First-principles data

Compound & System & Functional & Remark & Result \\
\hline
isolated system of one neutral phosphorus atom and one neutral iridium atom & lowest electronic state found, head-on collision, by centre-of-mass energy & scalar-relativistic MP2 & not checked against measurements & turning-point distance for a collision energy of 1000 eV 0.581 Å \\
electron-impact ion-pair formation from gas-phase AlBr$_{2}$I giving AlBrI⁺ and Br⁻ & - & B2GP-PLYP-D3(BJ)//ωB97X-D3(BJ) & not checked against measurements & 0 K thermochemical limit for the reaction 8.18 eV \\